Computed values

[DFT (LDA)] (110)-oriented NbFeCoSi surface in F-43m, #216, 6.2 Å film (remark: doubtful: it includes the strain energy of another functional's geometry): surface energy σ = 2.4 J m-2
[MEAM (force field)] (001)-oriented MoPt2-type VPt2 surface, 16.8 Å film: surface energy σ = 2.9 J m-2
[DFT-PBE] LaPd2Sb2 in P4/nmm, (100) surface, 9.4 Å film: surface energy σ = 0.7 J m-2
[PW91] BaCaF4 in R-3m, (11-20) surface, 6.3 Å film (remark: doubtful: it includes the strain energy of another functional's geometry): surface energy σ = 0.5 J m-2
[DFT-PBE] rock-salt TiN in Fm-3m, (001) surface, 6.4 Å film: surface energy σ = 1.2 J m-2
[LAK] LaLuO3 in P3m1, (11-20) surface, 7.5 Å film (remark: doubtful: it includes the strain energy of another functional's geometry): surface energy σ = 1.1 J m-2
[MEAM (force field)] (001)-oriented face-centered cubic Ni surface, 8.7 Å film: surface energy σ = 1.9 J m-2 [observed: Ni (Fm-3m): mean surface energy 1.86 J/m²]
[r²SCAN+rVV10] (001)-oriented lacunar spinel GaTa4Se8 surface, 5.2 Å film (remark: doubtful: it includes the strain energy of another functional's geometry): surface energy σ = 0.5 J m-2
[PBE+D4] Sr2AgAuBi2 in P-6m2, (11-20) surface, 7.4 Å film (remark: doubtful: it includes the strain energy of another functional's geometry): surface energy σ = 0.7 J m-2
[r²SCAN+SOC] (110)-oriented HfPdBi surface in I4mm, #107, 14.3 Å film (remark: doubtful: it includes the strain energy of another functional's geometry): surface energy σ = 1.0 J m-2
[PET-OMAD-S (machine-learned potential)] (11-20)-oriented CsLiS surface in P6_3/mmc, #194, 8.5 Å film: surface energy σ = 0.3 J m-2
[DFT-r2SCAN] (010)-oriented GeSi2C2Sn surface in Cm, #8, 5.1 Å film: surface energy σ = 1.5 J m-2
[DFT-r2SCAN] (100)-oriented WMoN surface in I-4m2, #119, 4.2 Å film: surface energy σ = 2.0 J m-2
[r²SCAN+D3(BJ)-ATM] (11-20)-oriented ordered ZnS0.75Se0.25 surface in P3m1, #156, 9.6 Å film (remark: doubtful: it includes the strain energy of another functional's geometry): surface energy σ = 0.6 J m-2
[PET-MAD-S 1.6+D3(BJ) (machine-learned potential)] (11-20)-oriented NaHFCl surface in R3m, #160, 10.2 Å film: surface energy σ = 0.2 J m-2
[EAM (force field)] TiMo in Cmmm, (100) surface, 6.3 Å film: surface energy σ = 2.0 J m-2
[rVV10] stishovite (SiO2) in P42/mnm, (110) surface, 11.9 Å film (remark: doubtful: it includes the strain energy of another functional's geometry): surface energy σ = 1.4 J m-2 [observed: SiO2 (phase not stated): mean surface energy 0.3 J/m²]
[PET-OMat-S (machine-learned potential)] (11-20)-oriented ordered Ga0.75Al0.25N surface in P3m1, #156, 7.9 Å film: surface energy σ = 1.8 J m-2
[DFT-PBEsol] (010)-oriented TiGeO4 surface in Cmmm, #65, 9.6 Å film: surface energy σ = 1.2 J m-2
[DFT-r2SCAN] (11-20)-oriented In3P2As surface in P3m1, #156, 8.3 Å film: surface energy σ = 0.6 J m-2
[PET-OMat-S (machine-learned potential)] (100)-oriented ordered Ni2Ge0.5Si0.5 surface in Pmn2_1, #31, 7.5 Å film: surface energy σ = 1.7 J m-2
[DFT-PBE] (001)-oriented CdSnO3 surface in Pnma, #62, 11.0 Å film (remark: doubtful: it includes the strain energy of another functional's geometry): surface energy σ = 0.9 J m-2
[DFT-PBEsol] (0001)-oriented Ru3Ga surface in P6_3/mmc, #194, 10.8 Å film: surface energy σ = 1.9 J m-2
[DFT-PBEsol] (010)-oriented PtPdTe4 surface in P2_1/c, #14, 10.2 Å film: surface energy σ = 0.4 J m-2
[DFT-r2SCAN] (001)-oriented B1 ScN surface, 11.3 Å film (remark: doubtful: it includes the strain energy of another functional's geometry): surface energy σ = 1.4 J m-2
[DFT-PBE] (11-20)-oriented ordered K2Se0.5Te0.5 surface in R-3m, #166, 11.1 Å film (remark: doubtful: it includes the strain energy of another functional's geometry): surface energy σ = 0.2 J m-2
[DFT (LDA)] (001)-oriented AuBe surface in P2_13, #198, 9.3 Å film (remark: doubtful: it includes the strain energy of another functional's geometry): surface energy σ = 1.5 J m-2
[DFT (LDA)] (110)-oriented L10-ordered MnGa surface, 11.3 Å film: surface energy σ = 1.9 J m-2
[WC] (110)-oriented RuCoSi2 surface in P4/mmm, #123, 6.2 Å film (remark: doubtful: it includes the strain energy of another functional's geometry): surface energy σ = 1.4 J m-2
[DFT-r2SCAN] (010)-oriented Hf2Ti2NbN5 surface in Imm2, #44, 6.6 Å film (remark: doubtful: it includes the strain energy of another functional's geometry): surface energy σ = 1.5 J m-2
[DFT (LDA)] (001)-oriented B1 ZrN surface, 11.4 Å film (remark: doubtful: it includes the strain energy of another functional's geometry): surface energy σ = 1.9 J m-2
[DFT-PBEsol] (110)-oriented chalcopyrite CdGeAs2 surface, 16.8 Å film: surface energy σ = 0.6 J m-2